Computed values

monoclinic Li₅ScO₄ [P2/m] by HSE06 -> calculated direct band gap 5.72 eV
monoclinic Cu₂B₂SeS₃ [C2] by r2SCAN -> total magnetic moment per atom 0.00 Bohr magnetons per atom
rhombohedral Pd₃Ge₄ [R3̄m] by r2SCAN+rVV10 -> bulk modulus B_0 127 GPa
monoclinic BaV₃O₈ [P2₁/m] by r2SCAN -> mass density 4.30 g/cm³, decomposition energy ΔE_d (compound minus competing phases) -14 meV/atom, atomisation energy per atom 6.04 eV per atom
tetragonal Fe₈Ga [I4/mmm] by r2SCAN -> total magnetic moment per atom 2.32 Bohr magnetons per atom
rhombohedral YTiN₂ [R3̄m], (101̄4)-oriented surface by r2SCAN -> work function φ 2.01 eV
GdSeF [P4/nmm] by r2SCAN -> largest atomic magnetic moment 6.93 μ_B, saturation magnetization 0.00 T, energy of the lowest non-ferromagnetic order relative to the ferromagnetic state -1 meV per magnetic atom
trigonal LiHfSe₂ [P3̄m1] by r2SCAN -> ΔH_f -1.47 eV per atom
rhombohedral HgAlSbTe [R3m] by r2SCAN+rVV10 -> bulk modulus B_0 50 GPa
CuMg2AlSe4 [I-4] by r2SCAN+rVV10 -> atomic volume 23.6 Å³ per atom
monoclinic InNbO₄ [P2/c] by r2SCAN+rVV10 -> mass density 6.27 g/cm³, decomposition energy ΔE_d (compound minus competing phases) -58 meV/atom, atomisation energy per atom 6.01 eV per atom
tetragonal Fe₃Ni₂ [I4/mmm], (103)-oriented surface by r2SCAN -> surface energy γ 2.50 J m⁻²